DFT results

| compound | system | functional | remark | electric quadrupole coupling constant C_Q of the O-17 nucleus [MHz] | asymmetry ηQ of the quadrupole coupling tensor |
|---|---|---|---|---|---|
| non-crystalline In-Ga oxide of metal composition In:Ga = 1:1 | O atom (neighbours Ga at 1.87 Å (which has 5 O), Ga at 1.89 Å (5 O), In at 2.07 Å (5 O); 3.64 Å from the defect) at an O vacancy (charge +2; the missing O was bonded to 3 In; nearest metals In at 1.9 Å, In at 2.3 Å, In at 2.4 Å, In at 3.1 Å and Ga at 3.2 Å) | LAK on r2SCAN geometries | such values missed their lab check; a learned potential made the glass | 3.83 | 0.34 |